{"compound": "Si2N2O (disilicon dinitride oxide)", "space_group": "Cmc21, orthorhombic", "system": "(N_O–V_O) defect complex, charge -1, atom: N with 2 Si at 1.62 Å, part of the defect", "method": "r2SCAN ΔSCF", "remark": "such values missed their lab check", "N 1s core-level shift relative to the perfect crystal [eV]": -3.34, "initial-state contribution to the N 1s core-level shift relative to the perfect crystal [eV]": -2.96, "final-state term of the N 1s CLS (referenced to the defect-free bulk) [eV]": -0.38}
{"compound": "HfCp2Cl2 adsorbed on β-Si3N4(0001) with 6.0 F and 6.0 NH per nm²", "system": "intact molecule, surface coverage 0.67 nm^-2", "method": "r2SCAN+rVV10", "remark": "not checked against measurements", "electronic adsorption energy ΔE_ads, exothermic negative [eV]": -0.71}
{"compound": "breakdown of CH2C already adsorbed on Si-terminated TaSi2(10-12) into CH2* and adsorbed C", "method": "harmonic transition-state theory on RPBE//rev-vdW-DF2", "log10(k1/s⁻¹), forward step, T = 200 °C": 1.0, "log10(k1/s⁻¹), forward step, T = 300 °C": 3.1, "log10(k1/s⁻¹), forward step, T = 400 °C": 4.5}
{"compound": "AlN(0001):H", "system": "reaction NH3(g) + H* → NH2* + H2(g) (exchange with a surface group; the molecule's H atom bonds to the surface group's H atom, and the rest of the molecule stays on the surface) at a surface Al atom, H on 3 of every 4 surface atoms, 1.00 nm² slab cell", "method": "ωB97M-V//r2SCAN+rVV10", "remark": "not checked against measurements", "forward reaction barrier from the adsorbed state [eV]": 1.52, "ΔETS with reactants at infinite separation as reference [eV]": -1.21, "reverse barrier from the adsorbed products [eV]": 0.69}
{"compound": "Mo in place of one Si atom 1.5 Å below the Si-terminated IrSi(011) surface", "system": "axes b < a < c", "method": "r2SCAN+rVV10 on rescaled rev-vdW-DF2 geometries", "remark": "the same calculation in rev-vdW-DF2 missed its lab check on pure metals; a whole plane shifted sideways, so it may depend on the slab's size; reference state: a whole plane shifted sideways, so it may depend on the slab's size", "energy change on moving the impurity to this site from an equivalent site 4.5 Å below the surface [eV]": -0.02}
{"compound": "indium gallium oxide (amorphous, 1 In per 5 Ga)", "system": "O atom (bonded to 3 Ga; 3.98 Å from the defect) at interstitial H (charge -1; as H on metal; nearest metals Ga at 1.7 Å, Ga at 1.8 Å, Ga at 2.3 Å, Ga at 2.8 Å and In at 3.3 Å)", "method": "r2SCAN", "remark": "such values missed their lab check; a learned potential made the glass; usually not the lowest form at this charge", "¹⁷O C_Q [MHz]": 5.46, "ηQ": 0.59}
{"compound": "amorphous oxide with a metal composition of In:Ga:Zn = 4:2:3", "system": "O atom (bonded to 3 In and 1 Zn; 2.63 Å from the defect) at interstitial H (charge -1; as H on metal; nearest metals In at 1.9 Å, In at 1.9 Å, Ga at 2.8 Å, Ga at 2.9 Å and In at 3.2 Å)", "method": "r2SCAN", "remark": "such values missed their lab check; a learned potential made the glass; usually not the lowest form at this charge", "¹⁷O C_Q [MHz]": -1.69, "ηQ": 0.41}
{"compound": "amorphous In-Ga-Zn oxide (In:Ga:Zn = 1:3:6)", "system": "O atom (bonded to 1 In, 1 Ga and 2 Zn; 3.00 Å from the defect) at an O vacancy holding two H (charge 0; as two H on metals; the missing O was bonded to 1 In, 1 Ga and 2 Zn; nearest metals Ga at 1.8 Å, Zn at 1.8 Å, Zn at 2.5 Å, In at 2.9 Å and Zn at 3.5 Å)", "method": "r2SCAN", "remark": "such values missed their lab check; a learned potential made the glass; includes a lasting rearrangement of the glass", "¹⁷O C_Q [MHz]": 2.46, "ηQ": 0.58}